Within RPBE, vacancy-assisted diffusion of substitutional Co on Ru sites in hcp ruthenium (path: the lowest for long-range travel) is found to have an activation energy for migration of 1.89 eV.
Within HSE06-D3//r²SCAN+rVV10, Zr(NEt2)4 adsorbed on α-cristobalite SiO2(101) with 4.9 single silanols per nm² (coverage 0.61 per nm², intact) (remark: the same calculation in r2SCAN+rVV10 missed its lab check; at best metastable, as a reacted form is lower in r2SCAN+rVV10) is found to have a binding energy to the surface (negative if bound) of -1.20 eV.
Within harmonic transition-state theory on optB88-vdW//rev-vdW-DF2, dissociation of adsorbed HCO into adsorbed CO and an adsorbed H atom on Ni-terminated δ-Ni2Si(100) (axes b < a < c) (remark: the same calculation in rev-vdW-DF2 missed its lab check on barriers) is found to have a decadic logarithm of the forward rate coefficient in s⁻¹ at 200 °C of 5.9, a decadic logarithm of the forward rate coefficient in s⁻¹ at 300 °C of 7.3, a decadic logarithm of the forward rate coefficient in s⁻¹ at 400 °C of 8.3 and a 300 °C reverse rate constant per site at unit coverages, log10(k/s⁻¹) of -1.3.
HfO2 in the polar orthorhombic Pca2_1 phase (ε_biax = +1%, (011) film, monodomain, axes: 1 long, 3 along P (P = 0 in fluorite)) was studied in r²SCAN+rVV10, where its clamped-ion piezoelectric constant e33 equals 0.62 C/m2, its relaxed-ion minus clamped-ion piezoelectric constant e33 equals -2.09 C/m2 and its clamped-ion elastic constant C33 equals 444 GPa.